Formula; Space group; Method; Result
BeC2Mg3; Pn-3m, no. 224; hybrid DFT (HSE06); "calculated density 2.508 g cm⁻³; mean nearest-neighbour distance 2.250 Å; cell parameter a 5.196 Å; Mg–neighbour distance averaged over the 4 closest atoms 2.250 Å; Be–neighbour distance averaged over the 4 closest atoms 2.250 Å"
AgCd4Li4Ti; P4/m, no. 83; DFT (PBEsol); "calculated density 5.951 g cm⁻³; mean nearest-neighbour distance 2.828 Å; cell parameter a 6.459 Å; c lattice constant 4.235 Å; Ag–neighbour distance averaged over the 12 closest atoms 2.913 Å; Ti–neighbour distance averaged over the 12 closest atoms 2.933 Å"
AuIn6La6NiPt4; P-62m, no. 189; DFT (r2SCAN); "calculated density 9.866 g cm⁻³; mean nearest-neighbour distance 2.924 Å; cell parameter a 7.720 Å; c lattice constant 8.342 Å; Ni–neighbour distance averaged over the 6 closest atoms 2.726 Å; Au–neighbour distance averaged over the 6 closest atoms 2.872 Å"
Al3Ni2Ru4SiTi2; I4mm, no. 107; DFT (r2SCAN); "calculated density 7.658 g cm⁻³; mean nearest-neighbour distance 2.539 Å; cell parameter a 4.269 Å; c lattice constant 17.28 Å; Al–neighbour distance averaged over the 14 closest atoms 2.755 Å; Si–neighbour distance averaged over the 14 closest atoms 2.713 Å"
I6KRb2Tl3; C2/m, no. 12; DFT (r2SCAN); "calculated density 4.731 g cm⁻³; mean nearest-neighbour distance 3.556 Å; cell parameter a 8.798 Å; lattice parameter b 15.23 Å; c lattice constant 8.805 Å; interaxial angle β in the conventional cell 109.4 degrees"
Ag2AuSn; Cmcm, no. 63; DFT (r2SCAN); "calculated density 11.31 g cm⁻³; mean nearest-neighbour distance 2.839 Å; cell parameter a 3.126 Å; lattice parameter b 10.89 Å; c lattice constant 9.174 Å; Au–neighbour distance averaged over the 8 closest atoms 2.886 Å"
Ag4Ge8Hf3Nb; I4mm, no. 107; DFT (r2SCAN); "calculated density 9.733 g cm⁻³; mean nearest-neighbour distance 2.726 Å; cell parameter a 5.388 Å; c lattice constant 19.29 Å; Hf–neighbour distance averaged over the 12 closest atoms 2.984 Å; Nb–neighbour distance averaged over the 12 closest atoms 2.975 Å"
CaMgLa4Zn6; I4/mmm; DFT (r2SCAN); "calculated density 5.674 g cm⁻³; mean nearest-neighbour distance 3.092 Å; cell parameter a 5.140 Å; c lattice constant 22.43 Å; Ca–neighbour distance averaged over the 8 closest atoms 3.048 Å; Mg–neighbour distance averaged over the 8 closest atoms 3.048 Å"
Ca4Ga2In2NP3; I4mm, no. 107; DFT (r2SCAN); "calculated density 3.825 g cm⁻³; mean nearest-neighbour distance 2.411 Å; cell parameter a 5.665 Å; c lattice constant 17.21 Å; avg. NN distance (N) 1.834 Å; avg. NN distance (P) 2.385 Å"
Fe3Co6Ni4Pd2; Cm; DFT (PBEsol); "calculated density 9.571 g cm⁻³; mean nearest-neighbour distance 2.473 Å; cell parameter a 4.337 Å; lattice parameter b 7.518 Å; c lattice constant 10.41 Å; interaxial angle β in the conventional cell 97.91 degrees"
C2N2S4Sc3Y5; Cm, no. 8; DFT (r2SCAN); "calculated density 4.622 g cm⁻³; mean nearest-neighbour distance 2.479 Å; cell parameter a 12.45 Å; lattice parameter b 7.132 Å; c lattice constant 7.401 Å; interaxial angle β in the conventional cell 123.8 degrees"
BiSb3Y4Zr4; Amm2, no. 38; DFT (r2SCAN); "calculated density 6.974 g cm⁻³; mean nearest-neighbour distance 3.076 Å; cell parameter a 6.069 Å; lattice parameter b 6.069 Å; c lattice constant 16.74 Å; Sb–neighbour distance averaged over the 9 closest atoms 3.110 Å"
NiCu3Ru5; Imm2; DFT (r2SCAN); "calculated density 11.01 g cm⁻³; mean nearest-neighbour distance 2.571 Å; cell parameter a 3.658 Å; lattice parameter b 7.973 Å; c lattice constant 7.807 Å; Cu–neighbour distance averaged over the 12 closest atoms 2.619 Å"
CoMn4NiPd2; I4/mmm, no. 139; DFT (PBEsol); "calculated density 8.701 g cm⁻³; mean nearest-neighbour distance 2.574 Å; cell parameter a 5.907 Å; c lattice constant 6.018 Å; Mn–neighbour distance averaged over the 12 closest atoms 2.701 Å"
lithium niobate-type GeO3Zn; -; DFT (PBEsol); "calculated density 6.438 g cm⁻³; mean nearest-neighbour distance 1.905 Å; cell parameter a 5.036 Å; c lattice constant 13.11 Å; Ge–neighbour distance averaged over the 6 closest atoms 1.924 Å"
Li3Lu3S5Se; Cm, no. 8; hybrid DFT (HSE06); "calculated density 5.454 g cm⁻³; mean nearest-neighbour distance 2.663 Å; cell parameter a 6.675 Å; lattice parameter b 11.56 Å; c lattice constant 6.585 Å; interaxial angle β in the conventional cell 109.8 degrees"